First-principles data

## uncovered AlN(10-10), band of the antisymmetric Al-N stretch of N bonded to three Al and Hf (the 3rd highest in wavenumber of 3 such; one mode per cell) at the reacting site after the step Hf(NMe2)4 → Hf(NMe2)3* + NMe2*, supercell cross-section 0.9 nm²
rev-vdW-DF2 results
remark: the product may have lower forms
harmonic wavenumber: 659 cm-1